DFT results

- hexagonal V4C2PS in P-6m2: DFT-HSE06 DOS within ~0.2 eV of E_F 0.401 states/eV per atom
- tetragonal Sc6CoNi3Zn2 in I4mm, biaxial ε_∥ = +0.8%, (001) plane: DFT-r2SCAN DOS within ~0.4 eV of E_F 0.640 states/eV per atom, energy relative to the unstrained structure 1.205 meV/atom, mean biaxial stress (tension positive) 1.520 GPa
- tetragonal MgSc3Mn2 in P4/mmm, keeping the MgSc3Ru2 lattice: DFT-PBEsol average nearest-neighbour interatomic distance 2.816 Å, average Mn-site bond length (8 nearest neighbors) 2.739 Å
- rhombohedral Pb3Ge7 in R3m: DFT (LDA) DOS within ~0.2 eV of E_F 0.284 states/eV per atom
- rhombohedral CsPbBr3 in R-3c: DFT-PBEsol calculated E_g (direct) 1.760 eV
- monoclinic BeAu2I3Br in Cm: DFT-HSE06 calculated energy gap 2.25 eV
- monoclinic Pb6SSe5 in C2/m, +1% biaxial (100) strain at constant perpendicular cell length: DFT-HSE06 average nearest-neighbour interatomic distance 3.056 Å, shortest Se nearest-neighbour distance 3.080 Å, maximum distance from Se to its first-shell neighbors 3.152 Å
- orthorhombic K2Na2HfTe4 in C222: DFT-HSE06 cell volume per atom 43.2 Å³/atom